Task: estimate the MACE-MPA-0 (machine-learned potential) result for FeRuGa in #8 (remark: not the ground state).
Answer: K$_{0}$ 173 GPa